DFT results

crystal & space group & system & theory & remark & result \\
\hline
wurtzite BeO & #186 & La substitutional on Be, charge state +1, free-carrier scattering neglected, defect concentration 1 × 10²⁰ cm⁻³ & PBEsol (partly with r2SCAN force constants) + T-matrix and Boltzmann transport & the same calculation in r2SCAN missed its lab check on dopants that give free carriers; the defect's scattering is probably a little low & lattice thermal conductivity at 300 K (perpendicular to c) 115 W/(m K); lattice thermal conductivity at 300 K (along c) 128 W/(m K) \\
monoclinic HfO2 & P21/c & Mg on Hf's site, charge +1, 1 unpaired electron, no free-carrier scattering, 1e20 defects/cm³, axes a < b < c & HSE06 (partly with r2SCAN force constants) + T-matrix and Boltzmann transport & the same calculation in r2SCAN missed its lab check on dopants that give free carriers; the defect's scattering is probably a little low; leaves out scattering by the defect's spin or reorientation; the host's anharmonic force constants fit less well than usual & lattice thermal conductivity at 300 K (along a) 9.52 W/(m K); lattice thermal conductivity at 300 K (along b) 9.71 W/(m K); lattice thermal conductivity at 300 K (perpendicular to a and b) 8.27 W/(m K) \\